First-principles data

Calculations on TaCo6Ga5 in Cmmm with DFT (r2SCAN) yield a maximum spin moment within an atomic sphere of 0.96 μB.

Calculations on Cs3KZn2F9 in P-3m1 with hybrid DFT (HSE06) yield a calculated bandgap of 0.00 eV.

Calculations on Sc3MgRu2 in P4/mmm with DFT (r2SCAN) yield an average Bader volume of Sc of 11.8 Å³, an average Bader volume of Mg of 22.6 Å³ and an average Bader volume of Ru of 27.6 Å³.

Experiment gives YPO4 (xenotime) a refractive index of 1.72 (at 589 nm, mineral). Experiment gives YPO4 (xenotime, I41/amd) a size of the birefringence of 0.095 (at 589 nm). With r2SCAN shifted to the HSE06 gap, we obtain for rhabdophane-type YPO4 a long-wavelength limit of the optical refractive index n∞ of 1.65, a high-frequency relative permittivity of 2.71, an index of refraction n for 589 nm light of 1.66, a Δn(λ → ∞) of 0.048, a birefringence at 589 nm of 0.051 and an Abbe number of 66.